When Ca replacing Sc in RhSc3O6 (No. 148) is calculated with r2SCAN, against HSE06's band edges, the defect acceptor level above the valence band edge is 0.85 eV and the deepest defect energy level (above the VBM or below the CBM, whichever is closer) is 0.85 eV.
We ran r2SCAN, against HSE06's band edges on Ag replacing Zn in ordered Hg0.25Zn0.75O (No. 31) and found that its defect acceptor level above the valence band edge is 1.22 eV.
When N at an interstitial site in NiSi64 (No. 166) is calculated with a hydrogen-like model (on r2SCAN's band mass) (remark: a hydrogen-like estimate), the defect acceptor level above the valence band edge is 0.04 eV and the deepest defect energy level (above the VBM or below the CBM, whichever is closer) is 0.04 eV.
When Cu replacing Zn in AlZnPS (No. 160) is calculated with r2SCAN, against HSE06's band edges, the defect acceptor level above the valence band edge is 1.00 eV and the deepest defect energy level (above the VBM or below the CBM, whichever is closer) is 1.00 eV.